According to HSE06 ΔSCF on r2SCAN+rVV10 geometries, a surface O atom (bonded to Si, and to Si of the adsorbate; 0.1 Å above the adsorbate-free surface's top heavy atom) beside the adsorbed product of the step O-SiH(NMe2)2* → O-SiH(NMeCH2)* + HNMe2 (earlier: SiH(NMe2)3 binds at O-H and loses NMe2 as HNMe2) on α-cristobalite SiO2(101) with 4.9 single silanols per nm² (coverage 0.61 per nm²) (remark: its lab check passed, but had no case like this; the product may have lower forms) has an O 1s BE (vs. E_vac of the adsorbate-free surface, one-point calibration to experiment) of 538.21 eV and a ΔEB(O 1s) relative to the substrate line of 0.26 eV.